Crystal & Symmetry & System & Functional & Result \\
\hline
WMo$_2$ intermetallic & Cmmm & - & AM05 & density of states within about 0.2 eV of the Fermi energy 0.552 states/eV per atom \\
LaScS$_2$ (lanthanum scandium sulfide) & R$\bar{3}$m & - & HISS & density of states within about 0.2 eV of the Fermi energy 0.312 states/eV per atom; Fermi-surface average of v$_F$ 6.884 10⁵ m/s \\
CuNiSn intermetallic & P4$_2$/mmc & - & GGA-PBEsol & density of states within about 0.2 eV of the Fermi energy 0.432 states/eV per atom; Voigt–Reuss–Hill shear modulus 47.80 GPa; modulus of elasticity (Hill average) 127.2 GPa; C$_{11}$ 214.5 GPa; C$_{12}$ 38.86 GPa; C$_{13}$ 103.8 GPa \\
TaMoCuPt intermetallic & Pmmm & lattice parameters set to TaMoIrPt values & GGA-PBEsol & density of states within about 0.2 eV of the Fermi energy 0.856 states/eV per atom; Fermi-surface average of v$_F$ 3.961 10⁵ m/s; direction-averaged Drude plasma frequency 5.620 eV; ρ × λ (directional average) 8.099 10⁻¹⁶ Ω m² \\
OsO2 & P42/mnm & +5.4% shear strain between [110] and [001] & HSE & density of states within about 0.2 eV of the Fermi energy 0.183 states/eV per atom \\
ZrTaSnSe$_6$ (zirconium tantalum tin selenide) & P3m1 & - & SCAN+rVV10 & density of states within about 0.2 eV of the Fermi energy 0.287 states/eV per atom \\
TaTi$_3$Si$_2$Ge$_2$ & Pm & - & rMS-RPBEl & density of states within about 0.2 eV of the Fermi energy 0.526 states/eV per atom \\
HfTaGaC (hafnium tantalum gallium carbide) & P$\bar{3}$m1 & - & HSE & density of states within about 0.2 eV of the Fermi energy 0.240 states/eV per atom \\